amorphous Si56N37H7 at 2.312 g/cm³; r2SCAN meta-GGA (remark: a learned potential made the glass); ε(0): 10.2
glassy Se$_{64}$As$_{31}$Te$_{5}$; r2SCAN with HSE06's shift (remark: a learned potential made the glass; this method failed a lab check: Tauc gap, between like materials); calculated E$_{Tauc}$: 1.49 eV